DFT results

| formula | symmetry | system | functional | remark | result | experiment |
|---|---|---|---|---|---|---|
| GaInNSb | Pmc2$_1$ | uniaxial strain ε = +2% along [001] | r²SCAN | - | mean atomic volume 21.4 Å³/atom | - |
| SnSiO4 | Cc | - | GGA-PBE | - | E$_f$ -1.98 eV per atom | - |
| NdOBr | Cmme | uniaxial strain ε = -0.75% along [100] | GGA-PBEsol | - | largest local magnetic moment (spin contribution) 2.830 μB; strain energy per atom 0.311 meV per atom; uniaxial stress (+ tensile, − compressive) -0.807 GPa | - |
| LuYAl2O6 | R32 | - | GGA-PBEsol | - | mean atomic volume 9.9 Å³/atom | - |
| Rb2CaHfSe4 | C2/m | +1.2% uniaxial strain along [100] | GGA-PBE | - | strain energy per atom 0.650 meV per atom; uniaxial stress (+ tensile, − compressive) 0.636 GPa | - |
| Zr2TiC3 | P-3m1 | - | PW91 | - | near-Fermi-level density of states (DOS, window half-width ≈ 0.2 eV) 0.153 states/eV per atom | - |
| alpha-Mg | - | uniaxial strain ε = +1.5% along [11$\bar{2}$0] | GGA-PBEsol | doubtful | strain energy per atom -0.552 meV per atom | - |
| AgH$_4$YO$_4$ | P2/m | with the lattice vectors of AgH$_4$BiO$_4$ | PBE0@PBE | - | computed min. direct gap 4.143 eV | - |
| CdI2-type HfSe$_2$ | - | +0.75% shear, axes [11$\bar{2}$0] and [0001] | optB88-vdW | without LO-TO splitting | highest Γ-point phonon frequency 206 cm^-1 | - |
| rhombohedral perovskite GaLaO$_3$ | - | initial space group R$\bar{3}$c | MACE-MPA-0+D3(BJ) (machine-learned potential) | - | energy relative to the Pm$\bar{3}$m phase -53.15 meV per atom | - |
| ZrSrTe$_6$ | - | freestanding sheet, +1.2% in-plane biaxial strain | GGA-PBE | doubtful | E$_{vac}$ − E$_F$ 3.78 eV | - |
| beta-Ge$_3$N$_4$ | - | - | GGA-PBE | - | computed min. direct gap 1.867 eV | - |
| C$_2$Si | P3m1 | (0001)-plane biaxial strain: -3.6% | CHGNet 0.3.0 (machine-learned potential) | - | mean atomic volume 8.2 Å³/atom | - |
| SnZrBa$_2$O$_6$ | Fm$\bar{3}$m | uniaxial strain ε = -1.5% along [111] | GGA-PBE | - | electron effective mass m* 0.46 m_0 | - |
| MnTe | P6$_3$/mmc | - | WC | - | D(E$_F$) 1.000 states/eV per atom; ⟨v$_F$⟩ 2.843 10⁵ m/s; electron spin polarization in an energy window around E$_F$ -30.98 %; largest local magnetic moment (spin contribution) 1.946 μB | MnTe (NiAs type, P63/mmc): ordered moment = 5 μB (for Mn) |
| BiSbS$_3$ | C2 | (001)-plane biaxial strain: +3%, cell clamped out of plane | GGA-PBEsol | - | electron effective mass m* 0.36 m_0 | - |